Computed values

| compound | symmetry | theory | result |
|---|---|---|---|
| TaAgCs2Se4 | Fddd | r2SCAN+rVV10 | mean Bader charge (Cs) 0.81 e; mean Bader charge (Ag) 0.22 e; mean Bader charge (Ta) 1.79 e; mean Bader charge (Se) -0.91 e |
| Ga5Ni2Ti | I4/mmm | r²SCAN | electrons per atom (filled shells, Ga 4p) 2.2; band centre from the Fermi level (filled shells, Ga 4p) -4.51 eV |
| InZr5 | P-62m | r²SCAN | colour CIELAB (L*) 82; colour CIELAB (a*) 0.00; colour CIELAB (b*) 4; colour CIELAB (C*) 4 |
| ScHfRh | P4/nmm | r²SCAN | site moments (Sc) 0.34 μB; site moments (Rh) 0.13 μB |
| Zr4IrCu | P4/mmm | r²SCAN | unscreened plasma energy of free electrons 3.46 eV; least unscreened plasma energy over polarisations 2.49 eV; lowest plasmon 13.31 eV; sunlight absorbed by an opaque piece 39 %; daylight through a 10 nm film 19 %; width of hyperbolic range 0.00 eV |
| Fe3Co | Cmmm | r²SCAN | permittivity at 633 nm (ε1) -1.1; permittivity at 633 nm (ε2) 20 |
| AgSeF5 | Cc | r²SCAN | bulk modulus 17 GPa |
| NbTaCS2 | P3m1 | r2SCAN+rVV10 | interband ε2 (0.5 eV) 54; interband ε2 (0.75 eV) 22; interband ε2 (1 eV) 6.7; interband ε2 (1.25 eV) 3.9; interband ε2 (1.5 eV) 3.2; interband ε2 (2 eV) 3.4 |
| C10H12Br4CoN2 | P-1 | r2SCAN+rVV10 | electron effective mass 20.00 m_e |
| Ti6O7 | P-1 | r2SCAN+U | volume 11 Å³/atom |
| YMg2Cu3 | P63/mmc | r²SCAN | plasma frequency 4.68 eV; rms Fermi velocity 5.32 ×10⁵ m/s; resistivity times mean free path 12.7 ×10⁻¹⁶ Ω m²; lowest plasma frequency 4.25 eV; highest plasma frequency 5.43 eV; resistivity times mean free path along best axis 10.3 ×10⁻¹⁶ Ω m² |
| Au5Ba12O2 | C2/m | r²SCAN | formation energy -1.0 eV/atom |
| sarabauite (CaSb10O10S6) | - | r²SCAN | distance to the next valence band 0.00 eV |
| IrRuMg4Si2 | P-6m2 | r²SCAN | plasma frequency 5.28 eV; rms Fermi velocity 6.45 ×10⁵ m/s; resistivity times mean free path 13.7 ×10⁻¹⁶ Ω m²; lowest plasma frequency 1.83 eV; highest plasma frequency 6.34 eV; resistivity times mean free path along best axis 10.2 ×10⁻¹⁶ Ω m² |
| GaZn2Fe5 | I4/mmm | r²SCAN | absorption of a small sphere in water (400 to 700 nm) 18 μm²/μm³; absorption of a small sphere in water (700 to 1350 nm) 4.5 μm²/μm³ |
| VCdBiO5 | Pna2_1 | r²SCAN | electrons per atom (filled shells, V 3d) 2.9; band centre from the valence band top (filled shells, V 3d) -3.34 eV; electrons per atom (filled shells, O 2p) 4.9; band centre from the valence band top (filled shells, O 2p) -2.38 eV |
| MnY2KO5 | Immm | r2SCAN+U | electron density of states mass 1.7 m_e; effective density of conduction states at 300 K 5.8e+19 per cm³; distance to the next conduction band of its spin 2.03 eV; hole mass 2.9 m_e; hole density of states mass 4.8 m_e; effective density of valence states at 300 K 2.6e+20 per cm³ |
| Fe2KS3 | Cmcm | HSE | calculated band gap 2.4 eV |
| Nb5As3 | Pnma | r²SCAN | unscreened plasma energy of free electrons 1.92 eV; least unscreened plasma energy over polarisations 1.67 eV; lowest plasmon 20.92 eV; sunlight absorbed by an opaque piece 41 %; daylight through a 10 nm film 22 %; width of hyperbolic range 0.00 eV |
| TeSe2 | P2_1 | r2SCAN+rVV10 | electron mass (along b) 0.37 m_e; electron mass (at 8° from a) 0.50 m_e; electron mass (at 8° from the normal to the ab plane) 0.68 m_e |
| Cu5Pd6P | Immm | r²SCAN | mean Bader charge (Pd) -0.20 e; mean Bader charge (Cu) 0.23 e; mean Bader charge (P) 0.08 e |
| MgCaSrF6 | P-31c | r2SCAN with spin–orbit coupling | valence spin splitting 0.00 meV; valence spin splitting coefficient α 0.00 eV Å; conduction spin splitting 0.00 meV; conduction spin splitting coefficient α 0.00 eV Å |
| Sn2AgCaS4 | P2/m | r²SCAN | band centre from the Fermi level (filled shells, S 3p) -3.29 eV |
| Al5Mn24 | I-43m | r²SCAN | log moment slope with log volume 1.27; hydrostatic bulk modulus 72.7 GPa |